Computed values

compound, case, method, remark, quadrupole coupling C_Q of ¹⁷O [MHz]
amorphous InGaZnO4 generated with a cooling rate of 3 K/ps, "O atom (bonded to 2 In and 2 Zn; 2.80 Å from the defect) at an O vacancy holding one H (charge +1; as H on metal; the missing O was bonded to 2 In and 1 Zn; nearest metals Zn at 2.1 Å, In at 2.1 Å, In at 2.1 Å, Ga at 3.0 Å and Zn at 3.5 Å)", LAK on r²SCAN geometries, such values missed their lab check; a learned potential made the glass, -2.36